According to DFT (PBEsol), the (001) surface of rock-salt niobium carbide (space group No. 225) (6.7 Å film) has a work function Φ of 3.60 eV. When NbC (Fm-3m) is measured, the work function is 4.02 eV (298 K).
According to DFT (r2SCAN), the (010) surface of CoNiSi2 (space group No. 31) (15.5 Å film) has a work function Φ of 5.00 eV.
According to DFT (PBE), Zn substituting for Sb in a sheet of BiSbSeTe2 (25% Zn) (remark: doubtful) has a work function Φ of 5.36 eV.
At the DFT (PBE) level, the (010) surface of TiMo (space group No. 65) (7.0 Å film) shows a work function Φ of 4.66 eV.
At the PW91 level, the (001) surface of PdCu3As2 (space group No. 115) (17.7 Å film) shows a work function Φ of 4.64 eV.
According to DFT (PBEsol), the (110) surface of NiFe (space group No. 123) (6.9 Å film) has a work function Φ of 4.63 eV.
At the DFT (r2SCAN) level, the (11-20) surface of TiV3Al2C2 (space group No. 156) (7.3 Å film) shows a work function Φ of 3.64 eV.
According to DFT (PBEsol), the (010) surface of ScCoSi (space group No. 62) (5.9 Å film) has a work function Φ of 4.22 eV.
At the DFT (PBE) level, the (001) surface of ZrSnO4 (space group No. 141) (5.2 Å film) shows a work function Φ of 6.15 eV.
According to DFT (LDA), the (111) surface of α-iron (5.6 Å film) has a work function Φ of 4.39 eV. Experiment gives it a work function of 4.81 eV (bcc, single crystal, (111) face, photoemission).
According to DFT (PBEsol), the (100) surface of niobium disulfide (space group No. 136) (9.0 Å film) has a work function Φ of 5.47 eV.
At the DFT (PBE) level, the (001) surface of AuGa (space group No. 62) (12.7 Å film) shows a work function Φ of 4.28 eV.